{"compound": "orthorhombic Rb₂SnAs₂ (rubidium tin arsenide)", "space_group": "Ibam, No. 72", "system": "temperature: 300, mass of: Rb, mass: 132.9", "method": "Boltzmann equation in r2SCAN+rVV10, with Rb's mass set to 132.9", "average lattice thermal conductivity at 300 K (BTE, r2SCAN) with the atomic mass of one element changed [W/(m K)]": 0.79, "lattice thermal conductivity along the most conductive direction at 300 K (BTE, r2SCAN, atomic mass of one element changed) [W/(m K)]": 1.34, "κ_lat along the lowest-conductivity axis (T = 300 K, BTE, r²SCAN, mass of one atomic species changed) [W/(m K)]": 0.46, "r2SCAN-BTE phonon thermal conductivity anisotropy factor (highest/lowest direction) at 300 K after changing the atomic mass of one element": 2.95, "mean phonon thermal conductivity of the isotopically pure crystal at 300 K from the Boltzmann transport equation in r2SCAN, with the mass of one element altered [W/(m K)]": 0.80, "average frequency-normalised phonon broadening at 300 K from Boltzmann transport in r2SCAN with a modified mass for one element [%]": 4.04}